DFT results

1. Pb4CdS4Te in I4/m: DFT-r2SCAN V/N 27.2 Å³/atom
2. Ga6P2BiSb3 in P3m1: SevenNet-0 (machine-learned potential) (remark: without LO-TO splitting) highest optical phonon frequency at Γ 322 cm⁻¹